Compound	Symmetry	Method	Result
Zr3Ti3Ge2P	No. 189	PET-OMAD-S (machine-learned potential)	Hill shear modulus 71.93 GPa; Hill Young's modulus EH 181.2 GPa; C11 215.9 GPa; C12 79.31 GPa; C13 89.23 GPa; C33 183.0 GPa
Cd5SSe3Te	No. 160	DFT-PBEsol	Hill shear modulus 15.05 GPa; Hill Young's modulus EH 41.07 GPa; C11 74.96 GPa; C12 40.25 GPa; C13 35.89 GPa; C33 81.05 GPa
Sb4Te4SeS3	P1	DFT-PBEsol	Hill shear modulus 11.95 GPa; Hill Young's modulus EH 30.52 GPa; highest Γ-point phonon frequency of the simulation cell 311.8 cm^-1; ΔH_mix relative to SbTeSe (C2/m) and SbTeS (C2/m) 1.823 meV per atom; VRH Poisson's ratio 0.278; polycrystalline longitudinal elastic wave velocity vl 2.601 km s⁻¹
LaIr2Ga2	No. 129	PET-OMAD-S (machine-learned potential)	Hill shear modulus 22.01 GPa; Hill Young's modulus EH 62.68 GPa; C11 174.2 GPa; C12 110.5 GPa; C13 118.0 GPa; C33 196.3 GPa
Ca3MgF8	No. 71	PBE0	Hill shear modulus 26.35 GPa; Hill Young's modulus EH 70.56 GPa; ΔH_mix relative to MgF2 (P42/mnm) and CaF2 (P42/mnm) 24.37 meV per atom; VRH Poisson's ratio 0.339; polycrystalline longitudinal elastic wave velocity vl 6.220 km s⁻¹; aggregate shear-wave velocity VS 3.070 km s⁻¹
Cs3Tl2GaO6	No. 12	DFT-PBEsol	Hill shear modulus 30.96 GPa; Hill Young's modulus EH 83.14 GPa; ΔH_mix relative to CsTlO2 (R-3m) and CsGaO2 (R-3m) 5.227 meV per atom; VRH Poisson's ratio 0.343; polycrystalline longitudinal elastic wave velocity vl 4.011 km s⁻¹; aggregate shear-wave velocity VS 1.962 km s⁻¹
Sc6In2O	No. 225	SevenNet-l3i5 (machine-learned potential)	Hill shear modulus 33.69 GPa; Hill Young's modulus EH 87.56 GPa; C11 109.5 GPa; C12 54.47 GPa; C44 38.55 GPa; VRH Poisson's ratio 0.300
CoCuAl5	No. 160	MACE-MPA-0 (machine-learned potential)	Hill shear modulus 36.18 GPa; Hill Young's modulus EH 96.49 GPa; C11 132.4 GPa; C12 75.17 GPa; C13 68.25 GPa; C33 189.0 GPa
CuAgGa4As2Te4	No. 21	DFT (r2SCAN)	Hill shear modulus 27.31 GPa; Hill Young's modulus EH 70.66 GPa; ΔH_mix relative to CuGa2AsTe2 (I-4m2) and AgGa2AsTe2 (I-4m2) 7.144 meV per atom; VRH Poisson's ratio 0.294; polycrystalline longitudinal elastic wave velocity vl 4.037 km s⁻¹; aggregate shear-wave velocity VS 2.182 km s⁻¹
Fr2AgAuCl6	No. 139	PET-MAD-S 1.6 (machine-learned potential)	Hill shear modulus 16.14 GPa; Hill Young's modulus EH 40.94 GPa; C11 54.69 GPa; C12 25.61 GPa; C13 12.58 GPa; C33 55.31 GPa
Mg2BeCd3Te6	No. 156	DFT-PBEsol	Hill shear modulus 13.90 GPa; Hill Young's modulus EH 37.50 GPa; C11 60.48 GPa; C12 30.82 GPa
TiVS2	No. 162	PET-OMat-S (machine-learned potential)	Hill shear modulus 103.7 GPa; Hill Young's modulus EH 245.6 GPa; highest Γ-point phonon frequency of the simulation cell 389.4 cm^-1; ΔH_mix relative to TiS (P63/mmc) and VS (P63/mmc) 9.048 meV per atom; VRH Poisson's ratio 0.185; polycrystalline longitudinal elastic wave velocity vl 7.473 km s⁻¹